crystal & symmetry & case & functional & mean distance to the nearest neighbour [Å] & distance between the film's outermost nuclei [Å] & shortest distance between two atoms [Å] \\
\hline
CoScBN(100) surface & P4/nmm, #129 & 6.6 Å thick layer & r²SCAN & 1.769 & 5.130 & 1.419 \\
NbCrN & P4/nmm & (110) surface, 4.2 Å film & r²SCAN & 2.065 & 2.345 & 2.028 \\
ZnAgMn(110) surface & P4/nmm, #129 & 7.9 Å thick layer & r²SCAN & 2.480 & 6.277 & 2.133 \\
Zn$_2$TlRbSb$_2$(11-20) surface & P-3m1, #164 & 9.0 Å thick layer & r²SCAN & 2.833 & 7.592 & 2.486 \\
InAuHf(110) surface & I4/mmm, #139 & 9.5 Å thick layer & r²SCAN & 2.797 & 7.710 & 2.727 \\
rutile MoO$_2$(101) surface & P4$_2$/mnm, #136 & 10.4 Å thick layer & r²SCAN & 1.950 & 9.289 & 1.883 \\
NiPS & P21/c & (010) surface, 8.2 Å film & r²SCAN & 2.182 & 6.827 & 2.107 \\
YFePdSi2 & I-4m2 & (100) surface, 11.8 Å film & PBEsol & 2.453 & 10.21 & 2.282 \\